First-principles data

Q: What does LAK give for an O vacancy in an a-HfO2 stack contacted on both sides by TiN(001) electrodes (within the amorphous HfO2 layer, d = 4.3 Å from the electrode's outermost plane, interface 2, 3 Hf neighbours, 8.6×10¹³ cm^-2) (remark: one site in one model)?
A: The defect-to-electrode electron transfer (Bader charge analysis) is 0.01.